We ran DFT (PBEsol) on Sr3STeSe [P2/m] and found that its calculated E_g is 1.72 eV.